compound; space group; functional; surface formation energy [J/m²]
(10-10)-oriented copper monotelluride surface; P3m1; r2SCAN+rVV10; 0.36